First-principles data

compound; symmetry; case; theory; total magnetic moment difference (cell with one vacancy minus perfect cell) [μ_B]
3R-MoS2; R3m, rhombohedral; neutral V_S; r²SCAN+rVV10; 0.00
InAgMg2; P4/mmm, tetragonal; neutral V_Mg; r²SCAN; 0.00
Cu2Te2Se; P-1, triclinic; neutral V_Cu; r²SCAN; 0.00
L10 PtCo; P4/mmm, tetragonal; neutral V_Co; r²SCAN; -1.92
Cr2Sc2C3; C2/m, monoclinic; neutral V_C; r²SCAN; 0.00
Ta2ZrN; P4/nmm, tetragonal; neutral V_N; r²SCAN; 0.00
BeZnSi2As4; P2221; neutral Zn vacancy; r²SCAN; 0.00
ReW2La2SrN9; P3c1, trigonal; neutral V_N; r²SCAN; 0.00